According to r²SCAN, Cu2HgSiSeS3 [Cm] has a percentage change in lattice constant a for a volume change of 1% of 0.28, a percentage b-axis strain at 1% volumetric strain of 0.33 and a per cent change in c-axis length for a unit-cell volume change of 1 per cent of 0.34.

At the r²SCAN level, Ba3V4O13 [C2/c] shows a percentage change in lattice constant a for a volume change of 1% of 0.03, a percentage b-axis strain at 1% volumetric strain of 0.26 and a per cent change in c-axis length for a unit-cell volume change of 1 per cent of 0.39.

At the r²SCAN level, Ba5Ru2O10 [C222_1] shows a percentage change in lattice constant a for a volume change of 1% of 0.41, a percentage b-axis strain at 1% volumetric strain of 0.46 and a per cent change in c-axis length for a unit-cell volume change of 1 per cent of 0.14.

At the r2SCAN+rVV10 level, Tl3AsS3 [R3m] shows a percentage change in lattice constant a for a volume change of 1% of 0.33 and a per cent change in c-axis length for a unit-cell volume change of 1 per cent of 0.33.